First-principles data

(100) twin-boundary diffusion of the O vacancy in monoclinic HfO₂, defect charge 0 by PBEsol (remark: the same calculation in r2SCAN missed its lab check; not relaxed in its magnetic state) => segregation energy from the same defect in bulk HfO2 (negative if bound) 0.03 eV